| Compound | Symmetry | Case | Functional | Mean atomic volume [A^3/atom] |
|---|---|---|---|---|
| Cu3In2O6Sc | C2/m, no. 12 | -0.8% equibiaxial strain in (001) | GGA-PBEsol | 13.2 |
| BFeMgO4 | Pnma, no. 62 | - | PBE+U | 9.9 |